DFT results

formula, case, theory, remark, result
amorphous Ga-Zn-O with Ga:Zn = 1:2, "O atom (of a hydroxyl; neighbours Ga at 2.02 Å (which has 4 O), Zn at 2.03 Å (4 O), Zn at 2.24 Å (5 O); H at 0.970 Å; 0.97 Å from the defect) at an O vacancy holding two H (charge +2; as one H on metal and a hydroxyl; the missing O was bonded to 1 Ga and 3 Zn; nearest metals Ga at 1.7 Å, Zn at 2.3 Å, Zn at 2.8 Å, Zn at 3.0 Å and Zn at 3.4 Å)", LAK ΔSCF on r2SCAN geometries, "a learned potential made the glass; without the cell's charged background, about 0.2 eV higher per unit of positive charge", ΔBE(O 1s) relative to the O mean in the defect-free film 2.28 eV
amorphous HfO2 on amorphous InGa3Zn2O8, O atom (bonded to 3 Hf at 2.05 to 2.21 Å; 3.1 Å from the defect's centre; 3.4 Å into the amorphous HfO2 from the interface) at an O vacancy with added 2 F (charge 0; 1.4 Å into the amorphous HfO2 from the interface) in a stack, HSE06 ΔSCF, atoms' shifts narrowly missed their lab check; one small model of the interface; includes a wider rearrangement of the stack, change in the same atom's O 1s binding energy on introducing the defect -0.58 eV